[transition-state theory on r²SCAN+rVV10 (no better than guessing on published processes)] Cu(111) (bare) versus β-phase Si3N4(0001) terminated by OH at 6.0 per nm² and NH at 6.0 per nm², initial uptake of HfCl4 after the inhibitor pyridine (100 Pa; a full layer wherever it stays), p_precursor = 10 Pa (remark: this method missed its lab check on sticking probabilities; first steps on ideal surfaces, not a film's selectivity; the limits are for a further step that takes 1 s or no time; the slab has a lower form; this approach missed its lab check on selectivity; uptake on Cu(111) is rough; uptake on hydroxylated Si3N4 may be too low): log₁₀ of uptake rate on Cu(111) over hydroxylated Si3N4 (lower limit, 150 °C) = -20.7, log₁₀ of uptake rate on Cu(111) over hydroxylated Si3N4 (lower limit, 250 °C) = -19.8, log₁₀ of uptake rate on Cu(111) over hydroxylated Si3N4 (lower limit, 350 °C) = -0.9, upper bound on log₁₀(r_Cu(111)/r_Si3N4) for hydroxylated Si3N4 at 150 °C = -3.9, upper bound on log₁₀(r_Cu(111)/r_Si3N4) for hydroxylated Si3N4 at 250 °C = -2.9, upper bound on log₁₀(r_Cu(111)/r_Si3N4) for hydroxylated Si3N4 at 350 °C = 6.2